ordered WGe$_{0.5}$Si$_{1.5}$ (Amm2), (010)-oriented surface, film thickness 4.6 Å | rev-vdW-DF2 | work function Φ: 4.82 eV